wurtzite GaN (space group P63mc), F on N's site next to a vacancy of Ga; hybrid DFT (HSE06); binding energy of the complex (p-type limit, EF = Ev, energy cost of separating the pair) 1.14 eV; binding energy of the complex (EF = Ev + Eg/2, energy cost of separating the pair) 3.38 eV; binding energy of the complex (n-type limit, EF = Ec, energy cost of separating the pair) 3.20 eV; binding energy of the complex (neutral defects, energy cost of separating the pair) 5.66 eV
ordered CuIn0.5Al0.5Se2 (space group I-4), V_Cu defect, Wyckoff site 2c, atomic coordinates 0, 0.5, 0.25; hybrid DFT (HSE06); (0/-1) level relative to the valence band maximum 0.08 eV; (0/-1) level's depth below the conduction band minimum 1.39 eV
ε-Fe2N-type W2C, Cr at infinite dilution; DFT (r2SCAN) (remark: it replaces W; with a chemical potential of 0.0 eV for the replaced atom); dissolution energy from the elemental solute -0.05 eV
(0001)-oriented NiPtIrO6 surface (space group P-31c), terminated by half a layer of Ni over 3 O; DFT (r2SCAN); E_vac − EF 6.27 eV
hexagonal Ti5Si3, Hf at infinite dilution; DFT (r2SCAN) (remark: it replaces Ti; with a chemical potential of -0.71 eV for the replaced atom); dissolution energy from the elemental solute -0.81 eV
BiSc(BO3)2 (space group R-3), N_O defect; DD-RSH-CAM; (+3/+2) level relative to the valence band maximum 0.39 eV; (+3/+2) level's depth below the conduction band minimum 5.97 eV; (0/-1) level relative to the valence band maximum 2.49 eV; (0/-1) level's depth below the conduction band minimum 3.87 eV
(100)-oriented Si2ON2 surface (space group Cmc21), terminated by half a layer of O over Si, from the bulk band edges; DFT (r2SCAN); IP 10.57 eV
(10-10)-oriented Ba2InRuO6 surface (space group P-3m1), terminated by BaO (out of Ba2InRuO) over 2 O, BaInRu (out of Ba2InRuO) and O; DFT (r2SCAN); local moment on the ruthenium atoms nearest the surface 1.36 μB
Rb2Se2 (space group P-62m), Cl_Se defect, 4h site at (1/3, 2/3, 0.2); r2SCAN+rVV10 with HSE06 band edges; unpaired-spin count for q = +1 0.00; unpaired-spin count for q = 0 1; unpaired-spin count for q = -1 0.00
α-Al2O3 (space group R-3c), Cr on Al's site; r2SCAN with HSE06 band edges (remark: further charges may be stable); ZPL of the conduction-band-to-defect transition (initial charge state +1) 6.12 eV; relaxation energy for electron capture in charge state +1 1.08 eV; mean phonon energy ħω for electron capture at q = +1 94 meV; lower bound to the Huang-Rhys S factor for electron capture at a centre in charge state +1 11.5; classical NMP barrier (e⁻ capture, initial charge state +1) 5.89 eV; PL band maximum ħω_max for radiative capture of a CBM electron in charge state +1 5.04 eV
(11-23)-oriented LaIr3Si7 surface (space group R-3c), terminated by Si over 2 Si, from the bulk band edges; hybrid DFT (HSE06); electron affinity χ 3.94 eV
β-SrAl2O4 (space group P63), Cl_O defect, Wyckoff 6c, x = 0.21, y = 0.42, z = 0.82, in the chemical potential limit that most favors the defect; r2SCAN with HSE06 band edges; E_form at the VBM (q = +1) -1.51 eV; E_form at the VBM (q = 0) 3.90 eV; E_form at the VBM (q = -1) 8.11 eV
(101)-oriented CuGaGeTe4 surface (space group I-4), terminated by Te over Ge, from the bulk band edges; r2SCAN+rVV10; IP 5.42 eV
(10-11)-oriented Zr2CO surface (space group R-3m), terminated by O over Zr and, on the other side, terminated by Zr over C; DFT (r2SCAN); average surface energy 2.13 J/m²; mean direction-averaged surface stress (tensile positive) 0.2 N/m
As2O3 (space group C2); hybrid DFT (HSE06); calculated monolayer band gap 5.36 eV
(10-12)-oriented LaScTeO6 surface (space group P-31c), terminated by O over 2 O, from the bulk band edges; hybrid DFT (HSE06); electron affinity χ 2.82 eV
(001)-oriented ordered ZnSe0.2S0.8 surface (space group I-4m2), terminated by half a layer of Zn over S, Zn, S, Zn, S, Zn and Se, from the bulk band edges; hybrid DFT (HSE06); electron affinity χ 3.02 eV
AgMgAsO4 (space group I-4), Ag_Mg defect; r2SCAN with HSE06 band edges (remark: further charges may be stable); unpaired-spin count for q = 0 1; unpaired-spin count for q = -1 0.00
wurtzite InSb (space group P63mc), Sn on In's site, in the growth that favours it most; r2SCAN+rVV10 with HSE06 band edges; formation energy ΔEf with the Fermi level at the center of the bandgap 0.17 eV
eta-Mo3Fe3N (space group Fd-3m), Si at infinite dilution; DFT (r2SCAN) (remark: it replaces Fe; with a chemical potential of 0.0 eV for the replaced atom); dissolution energy from the elemental solute -1.88 eV
(001)-oriented LiBa2GaS4 surface (space group P21/m), terminated by Ba over S, from the bulk band edges; hybrid DFT (HSE06); IP 4.59 eV
In7GaP8 (space group F-43m), O on P's site, site 16e at 0.88 0.88 0.88; r2SCAN+rVV10 with HSE06 band edges; free-to-bound emission linewidth at 300 K (hole capture in charge state 0) 0.20 eV
monoclinic HfO2 (space group P21/c), Ca_Hf–Sr_Hf pair; hybrid DFT (HSE06) (remark: the host may rearrange around Ca_Hf–Sr_Hf(-2); the host may rearrange around Ca_Hf(0)); binding energy of the complex (Ca_Hf^{0} + Sr_Hf^{-2} → (Ca_Hf-Sr_Hf)^{-2}, energy cost of separating the pair) 1.17 eV
(10-10)-oriented LiGaGe surface (space group P63mc), terminated by half a layer of Li over GaGe; DFT (r2SCAN); surface relaxation Δz of the outer Li atoms (relative to the slab center, outward positive) -0.28 Å